* NaPtIn5 (P4/mmm): r²SCAN density of states at the Fermi energy including spin-orbit interaction 0.36 per eV per atom
* Al6Au12Ag (R-3, no. 148): r²SCAN density of states at the Fermi energy including spin-orbit interaction 0.27 per eV per atom
* Sn2In2SrBa (P6_3/mmc, no. 194): r²SCAN density of states at the Fermi energy including spin-orbit interaction 0.29 per eV per atom
* Au5Cu2La5 (C2/m, no. 12): r²SCAN density of states at the Fermi energy including spin-orbit interaction 0.63 per eV per atom
* La4Pt2Ag5 (P2/m): r²SCAN density of states at the Fermi energy including spin-orbit interaction 0.62 per eV per atom
* HfPu3Li4S8 (R-3m, no. 166): r²SCAN density of states at the Fermi energy including spin-orbit interaction 0.71 per eV per atom
* BiFeSc4 (C2/c, no. 15): r²SCAN density of states at the Fermi energy including spin-orbit interaction 0.56 per eV per atom
* Sr2Pt4GaAl3 (P-4m2): r²SCAN density of states at the Fermi energy including spin-orbit interaction 0.44 per eV per atom